Simulation summary

When PdPtS₂ (I4₁22) is calculated with TM, the formation enthalpy is -0.33 eV/atom.

We ran HSE06 hybrid DFT on GeNb₂ (P4/nmm) and found that its calculated band gap Eg is 0.00 eV. Experiment gives GeNb2 (phase not stated) a band gap of 0 eV (a metal, no gap).

When Fr2MoAgBr6 (Fm-3m) is calculated with GGA-PBEsol, the compression modulus is 30 GPa.

We ran r2SCAN meta-GGA on TaNbW2 (P2/m) and found that its electron-phonon coupling parameter is 0.440 and its 300 K electron mean free path is 10.26 nm.

We ran DD-PBE0 on Zr4N4At3Br (Fmm2) and found that its calculated direct band gap is 1.824 eV.

We ran r2SCAN+rVV10 on Mg₂Se₃TeZn₂ (R3m) and found that its calculated direct band gap is 1.369 eV.

When GaHf₃Rh₆Zn₂ (Immm) (pressure: 5 GPa) is calculated with HSE06 hybrid DFT, the density of states within about 0.4 eV of the Fermi energy is 0.324 states/eV per atom.

We ran DFT-LDA on O₆SnSrW (P312) (remark: doubtful) and found that its orientationally averaged effective hole mass (harmonic average) is 6.247 mₑ.

We ran HSE06 hybrid DFT on LaSb₂SrZn₂ (P-3m1) (at the lattice parameters of SrLaCu₂Sb₂) and found that its density of states within about 0.2 eV of the Fermi energy is 0.440 states/eV per atom.

We ran PBEsol+D3 on CdTe₅Zn₄ (R3m) and found that its mean atomic volume is 29.1 Å³/atom.

We ran r2SCAN meta-GGA on LiCu3 (Pm-3m) (remark: doubtful) and found that its mean Fermi speed is 7.787 10⁵ m/s.

When InNiY₂ (P4/mmm) is calculated with HSE06 hybrid DFT, the density of states within about 0.2 eV of the Fermi energy is 0.406 states/eV per atom.

When AlAuTa₂ (Cmm2) (at the lattice parameters of Ta₂AuZn) is calculated with r2SCAN meta-GGA (remark: doubtful), the electron-phonon coupling parameter is 0.442.

We ran GGA-PBEsol on Hf2RhAu3 (P4mm) (+1% uniaxial strain along [110], other dimensions held) and found that its softest optical mode frequency at q = 0 (negative if unstable) is 67.19 cm^-1.

We ran HSE06 hybrid DFT on Ag₂MgSe₄Sn (I-42m) (remark: without LO-TO splitting) and found that its highest optical phonon frequency at Γ is 278 cm^-1.

When CaAg2Se2 (I4/mmm) (on the lattice of SrAg2Se2) is calculated with GGA-PBEsol, the median photon energy of the optical transitions is 2.746 eV.